* NiPtS2Br2 (space group R-3m): Boltzmann equation in r2SCAN+rVV10 (remark: without scattering by spins) lattice thermal conductivity anisotropy κ<sub>max</sub>/κ<sub>min</sub> at room temperature (dispersion-corrected r2SCAN) 50.2, smallest eigenvalue of the κ<sub>L</sub> tensor at room temperature (r2SCAN-BTE) 0.82 W/m·K, lattice thermal conductivity (κ<sub>xx</sub> + κ<sub>yy</sub> + κ<sub>zz</sub>)/3 at room temperature (r2SCAN, BTE) 27.72 W/m·K
* WSeS (space group P-3m1), temperature: 300: Boltzmann equation in r2SCAN+rVV10 lattice thermal conductivity anisotropy κ<sub>max</sub>/κ<sub>min</sub> at room temperature (dispersion-corrected r2SCAN) 97.7, average frequency-normalised phonon broadening at room temperature from r2SCAN including dispersion interactions 0.2 %, fractional contribution of intermode tunnelling to κ<sub>ph</sub> at room temperature from the phonon Boltzmann equation in r2SCAN 0.05 %
* nickel phosphorus triselenide (space group C2/m): Boltzmann equation in r2SCAN+rVV10 (remark: without scattering by spins) lattice thermal conductivity anisotropy κ<sub>max</sub>/κ<sub>min</sub> at room temperature (dispersion-corrected r2SCAN) 7.3, smallest eigenvalue of the κ<sub>L</sub> tensor at room temperature (r2SCAN-BTE) 1.53 W/m·K, lattice thermal conductivity (κ<sub>xx</sub> + κ<sub>yy</sub> + κ<sub>zz</sub>)/3 at room temperature (r2SCAN, BTE) 7.70 W/m·K